DFT results

SCAN+rVV10 predicts that Pb2OF2 (P42/nmc, tetragonal) (remark: doubtful: it includes the strain energy of another functional's geometry) has a formation energy of -1.99 eV per atom. Experiment gives GeSe (Pnma) a formation enthalpy of -50.3 kJ/mol (298.15 K, fluorine combustion calorimetry). DFT-PBEsol gives GeSe (Imm2) a formation energy of -0.17 eV per atom. DFT-r2SCAN gives HfNbN2 (Pbcm, orthorhombic) a formation energy of -1.57 eV per atom. MACE-MPA-0 (machine-learned potential) gives VCr4Ir5 (P4/mmm) a formation energy of -0.24 eV per atom. DFT-HSE06 predicts that Li2ZrF6 (P-31m) has a formation energy of -3.58 eV per atom. DFT-HSE06 gives BaAuGa2 (Cmcm, orthorhombic) (remark: doubtful: it includes the strain energy of another functional's geometry) a formation energy of -0.55 eV per atom. rVV10 gives a freestanding sheet of PbSnSSe (Pm, monoclinic) (1-layer slab) a formation energy of -0.48 eV per atom. DFT (LDA) gives ordered Ga0.8Al0.2As0.2Sb0.8 (R3m, rhombohedral) (remark: doubtful: it includes the strain energy of another functional's geometry) a formation energy of -0.15 eV per atom.